First-principles data

Formula	Space group	Theory	Calculated bandgap [eV]
K2AlBiH2	Imm2	G0W0 with spin-orbit coupling	2.04
Ba2TaN3	C2/c	DFT-HSE06	2.98
ISb3Zn2	C2/c	DFT-HSE06	1.67
YS2F	Cmmm	DFT-HSE06	0.95
AlO3Sb	R-3	r2SCAN+rVV10	3.08
CrF4In	P4/mmm	DFT-r2SCAN	2.45
Rb6OSe2	P-3m1	HSE06+D3	2.87
BiHRh3	Pm-3m	DFT-r2SCAN	0.00
RuOsB2	P-6m2	DFT-r2SCAN	0.00
Br6Sn4Te	Cm	r2SCAN+rVV10	1.72
LiCu3Se2	C2/m	DFT-HSE06	0.64
Mo9P7Ti5	P-6	DFT-PBEsol	0.00